First-principles data

r2SCAN+D3(BJ)-ATM gives LiLa2AgO2Se2 (space group P-4m2) a volume of 19 Å³ per atom. GGA-PBEsol predicts that CaAuH3 (space group R3m) (remark: without LO-TO splitting) has a top optical phonon of 1718 cm⁻¹. r2SCAN meta-GGA gives Mo3Co3Al2 (space group R32) (at 12 GPa) (remark: without LO-TO splitting) a top optical phonon of 371 cm⁻¹. vdW-DF-cx gives ScRhNiLi (space group F-43m) a volume of 14 Å³ per atom.